Computed values

formula, symmetry, system, method, remark, result
FrK2NbO4 (francium potassium niobium oxide), I-42m, +1.5% [110]/[001] shear strain, PET-MAD-S 1.6 (machine-learned potential), -, total energy per atom referenced to zero strain -0.015 meV/atom; σ_shear 0.097 GPa
BaCu2Se4Si, I222, "+1.6% strain along [100], no Poisson relaxation", DFT-PBEsol, -, total energy per atom referenced to zero strain 1.330 meV/atom; stress along the uniaxial loading direction (positive for tension) 1.387 GPa
intermetallic La4Pd3Rh, P-1, (001)-plane biaxial strain: +2%, MACE-MPA-0 (machine-learned potential), -, total energy per atom referenced to zero strain 4.516 meV/atom; mean in-plane stress σ_∥ (positive = tensile) 1.412 GPa
Ca2F2Te, P-3m1, (11-20)-plane biaxial strain: -1.5%, MACE-MPA-0 (machine-learned potential), -, total energy per atom referenced to zero strain 2.796 meV/atom; mean in-plane stress σ_∥ (positive = tensile) -1.445 GPa
intermetallic Pt4NiCu3, P4/mmm, -1.5% strain applied along the [100] axis, EAM (force field), -, total energy per atom referenced to zero strain 0.794 meV/atom; stress along the uniaxial loading direction (positive for tension) -1.279 GPa
Pb2CdSnS4 (lead cadmium tin sulfide), P4mm, "under biaxial strain of +1.5% in the (001) plane, other dimensions fixed", WC, -, total energy per atom referenced to zero strain 5.341 meV/atom; mean in-plane stress σ_∥ (positive = tensile) 2.296 GPa
La2AsN, P4/mmm, "+2.4% uniaxial strain along [110], other dimensions held", r²SCAN+D3(BJ), -, total energy per atom referenced to zero strain 7.418 meV/atom; stress along the uniaxial loading direction (positive for tension) 3.965 GPa
Sc5CoGa4, P4/mmm, "-3% biaxial strain in the (001) plane, other dimensions held", DFT-PBEsol, doubtful, total energy per atom referenced to zero strain 21.85 meV/atom